Calculated properties

| Formula | Symmetry | System | Functional | Remark | Franck–Condon shift dFC in charge state +1, from the geometry of charge state +2 [eV] | Huang–Rhys factor on the q = +1 potential energy surface, starting from the q = +2 structure |
|---|---|---|---|---|---|---|
| IGZO (InGaZnO4) | P2/m | V_O–Al_Ga center, ordered cations, at the O site with nearest neighbours 1 Ga + 3 In (d_avg = 2.15 Å), spin moment 0 μB in the +2 charge state and 1 μB in the +1 charge state | HSE06 hybrid DFT | one charge is never the lowest (negative U); the pair isn't bound at some charges; from an extrapolated curve; such values missed their lab check | 0.71 | 28 |